DFT results

compound; space group; method; electronic permittivity by independent particles; spread of the onset of absorption between polarisations [eV]
Rb2NiCl6; No. 139; r2SCAN+rVV10 with independent particles and r2SCAN+rVV10's gap; 22.88; 0.37
CdInGaTe4; No. 82; r2SCAN+rVV10 with independent particles and r2SCAN+rVV10's gap; 8.93; 0.22